{"compound": "Sb3GaSe4Te2", "system": "sheet, -0.5% biaxial strain in its plane", "method": "PET-MAD-S 1.6 (machine-learned potential)", "energy relative to the unstrained cell [meV/atom]": 0.233, "mean in-plane stress, positive in tension [N/m]": -0.285}
{"compound": "SnSeTe", "system": "sheet", "method": "PW91", "remark": "doubtful", "work function [eV]": 5.10}
{"compound": "MoReS2Se2", "space_group": "P3m1", "method": "PET-OMAD-S (machine-learned potential)", "remark": "doubtful: it includes the strain energy of another functional's geometry", "formation energy [eV/atom]": -0.54}
{"compound": "niccolite (nickel arsenide)", "system": "relaxed from P63/mmc", "method": "PET-OMat-S (machine-learned potential)", "formation energy [eV/atom]": -0.28, "measured": "formation enthalpy = -72 kJ/mol (hexagonal, 298 K)"}
{"compound": "HgZn", "space_group": "P4/mmm", "method": "PET-MAD-S 1.6 (machine-learned potential)", "elastic constant C11 [GPa]": 50.92, "elastic constant C12 [GPa]": 39.19, "elastic constant C13 [GPa]": 42.58, "elastic constant C33 [GPa]": 165.5, "elastic constant C44 [GPa]": 6.45}
{"compound": "SrMgFeH6", "space_group": "F-43m", "method": "HSE06", "calculated smallest direct gap [eV]": 3.973}
{"compound": "Co2Pd2SiGe", "space_group": "P3m1", "method": "PBE", "density of states within about 0.2 eV of the Fermi level [states/eV per atom]": 0.789}
{"compound": "TiVO4", "space_group": "Imm2", "method": "r2SCAN+D3(BJ)-ATM", "remark": "doubtful: it includes the strain energy of another functional's geometry", "formation energy [eV/atom]": -2.94}
{"compound": "Al8Se7S", "space_group": "Pm", "method": "PET-OMAD-S+D3(BJ) (machine-learned potential)", "lowest optical phonon at the zone centre (negative if imaginary) [cm⁻¹]": 29.34}
{"compound": "gold(I) chloride", "space_group": "P42/ncm", "method": "PBE+D3(BJ)", "static dielectric constant": 6.0}
{"compound": "Ni4Cu5Sn3", "space_group": "P3m1", "method": "PBEsol", "volume [Å³/atom]": 13.1}
{"compound": "hcp cobalt", "space_group": "P63/mmc", "method": "PBE", "net magnetic moment [μB/atom]": 1.56, "measured": "saturation moment per atom = 1.715 μB (hexagonal, near 0 K)"}